Calculated properties

Within scalar-relativistic r²SCAN, a single gas-phase pair of neutral K and I atoms (lowest state found, a positive value means I is the positive end of the dipole) is found to have a dipole moment (0.25 Å apart) of 1.53 D, a dipole moment (0.3 Å apart) of 0.66 D, a dipole moment (0.35 Å apart) of -3.86 D, a dipole moment (0.4 Å apart) of -4.20 D, a dipole moment (0.45 Å apart) of -4.61 D and a dipole moment (0.5 Å apart) of -4.89 D. A vacancy of As in cubic BAs (space group F-43m) (in its lowest form at each charge) was studied in DD-r²SCAN (remark: the same atoms are lower as another defect; not checked against measurements), where its relaxation volume (charge 0) equals -1.9 Å³, its slope of the formation energy with tensile biaxial strain in the (001) plane (charge 0, minimum over orientations) equals 8 meV/%, its slope of the formation energy with tensile biaxial strain in the (001) plane (charge 0, maximum over orientations) equals 35 meV/%, its slope of the formation energy with tensile strain under uniaxial stress along [110] (charge 0, minimum over orientations) equals -30 meV/% and its slope of the formation energy with tensile strain under uniaxial stress along [110] (charge 0, maximum over orientations) equals 38 meV/%.